DFT results

NbTaC2 [R3m] / DFT (r2SCAN) / resistivity–mean free path product along the worst axis 226 ×10⁻¹⁶ Ω m²
Sc2YSiC [P4/mmm] / DFT (r2SCAN) / resistivity–mean free path product along the worst axis 21.4 ×10⁻¹⁶ Ω m²
CuRhTi4 [Cmmm] / DFT (r2SCAN) / resistivity–mean free path product along the worst axis 22.0 ×10⁻¹⁶ Ω m²
MnPt2Ge [Cmcm] / DFT (r2SCAN) / resistivity–mean free path product along the worst axis 28.3 ×10⁻¹⁶ Ω m² / spin polarisation of the current 45 %
Mg3WIr4 [P4/mmm] / DFT (r2SCAN) / resistivity–mean free path product along the worst axis 44.5 ×10⁻¹⁶ Ω m²
YBaTe2 [R3m] / r2SCAN+rVV10 / resistivity–mean free path product along the worst axis 41.5 ×10⁻¹⁶ Ω m²
GaNi2 [P-3m1] / DFT (r2SCAN) / resistivity–mean free path product along the worst axis 18.6 ×10⁻¹⁶ Ω m²
La6ScMg5 [Cmmm] / DFT (r2SCAN) / resistivity–mean free path product along the worst axis 25.1 ×10⁻¹⁶ Ω m²